GW (G0W0 from r2SCAN) gives tetragonal silver tantalate a theoretical energy band gap of 3.33 eV.
HSE12s gives the (001) surface of TaVSi (Pnma) (7.8 Å film) a theoretical energy band gap of 0.00 eV.
HSE06 predicts that ordered Mg0.5Zn0.5MoO4 (P2) has a theoretical energy band gap of 3.89 eV.
LDA predicts that intermetallic TiNbV(110) surface (P4/nmm) (8.9 Å thick film) has a theoretical energy band gap of 0.00 eV.